DFT results

Task: estimate the PBEsol result for ZrSnO4 (Cmmm) (at 4 GPa).
Answer: volume 12.2 Å³/atom